Calculated properties

| compound | space group | system | method | remark | highest phonon wavenumber at q = 0 (without LO–TO splitting) [1/cm] |
|---|---|---|---|---|---|
| rock-salt HfC | Fm-3m | +0.5% uniaxial strain along [001] | PBEsol | without LO-TO splitting | 459 |
| trigonal TiS<sub>2</sub> (titanium disulfide) | P-3m1 | - | PBE+D3(BJ) | without LO-TO splitting | 384 |